## Ni5PdC2 (#5)
PET-OMat-S (machine-learned potential) results
shear modulus (VRH average): 57.79 GPa
VRH-averaged elastic modulus E: 157.1 GPa
highest zone-center phonon frequency of the computed cell: 663.9 cm⁻¹
mixing enthalpy with respect to R-3c Ni3C and R-3c Pd3C: 24.82 meV atom⁻¹
polycrystalline Poisson's ratio ν (Hill average): 0.359
longitudinal wave velocity of the polycrystalline aggregate: 5.590 km/s

## KHBr2 (#140)
PET-MAD-S 1.6 (machine-learned potential) results
shear modulus (VRH average): 7.96 GPa
VRH-averaged elastic modulus E: 20.00 GPa
C11: 28.82 GPa
C12: 13.00 GPa
C13: 7.18 GPa
C33: 16.96 GPa

## SrAuCuGe2 (#119)
PET-OMat-S (machine-learned potential) results
shear modulus (VRH average): 22.95 GPa
VRH-averaged elastic modulus E: 61.61 GPa
C11: 114.8 GPa
C12: 18.46 GPa
C13: 54.46 GPa
C33: 109.8 GPa

## Ti2PtSe6 (P-31m)
r2SCAN+rVV10 results
shear modulus (VRH average): 17.29 GPa
VRH-averaged elastic modulus E: 44.44 GPa
C11: 102.0 GPa
C12: 34.07 GPa
C13: 14.75 GPa
C33: 33.23 GPa